When the (101) surface of SrIrPtSn2 (P4/nmm) (ending in half a plane of Sr over PtSn) is calculated with DFT-r2SCAN, the surface energy is 0.95 J/m^2.
We ran r²SCAN with HSE06 band edges on a Mg monovacancy in orthorhombic ordered Mg0.25Zn0.75O (Pmn21) (remark: further charges may be stable) and found that its ZPL of the conduction-band-to-defect transition (initial charge state -1) is 1.36 eV, its relaxation energy for electron capture in charge state -1 is 0.55 eV, its average phonon energy ⟨ħω⟩ for electron trapping at a defect of charge -1 is 52 meV, its Huang–Rhys factor (lower bound) for electron capture in the -1 charge state is 10.4, its classical activation energy for non-radiative electron capture by a centre of charge -1 is 0.30 eV and its emission maximum assuming radiative electron capture by a center of charge -1 is 0.81 eV.